We ran PBE on Ga₃Al₃As₅Bi (P3m1) and found that its electronic density of states near the Fermi level (within about 0.4 eV) is 0.061 states/eV per atom.